α-Al2O3 in R-3c, vacancy of Al, charge +1, spin 1, about C1 symmetry, nucleus: Al with 6 O at 1.81 to 2.00 Å, 1.93 Å from the atom with the most spin
functional: r2SCAN on HSE06 geometries
remark: the state is in doubt; the isotropic part lacks core polarization
isotropic component of the aluminum-27 hyperfine interaction: -9.46 MHz
axial part b of the aluminum-27 hyperfine interaction (A∥ = A_iso + 2b): 0.49 MHz

2H-AlN, carbon replacing nitrogen neighboring an interstitial hydrogen atom, charge -1, spin 1/2, about Cs symmetry, nucleus: Al with 3 N at 1.90 to 1.91 Å and 1 C at 1.91 Å, 2.31 Å from the atom with the most spin, mean of 2 alike
functional: PBEsol on HSE06 geometries
remark: this charge is never the stable one; the isotropic part lacks core polarization
isotropic component of the aluminum-27 hyperfine interaction: 22.2 MHz
axial part b of the aluminum-27 hyperfine interaction (A∥ = A_iso + 2b): 2.42 MHz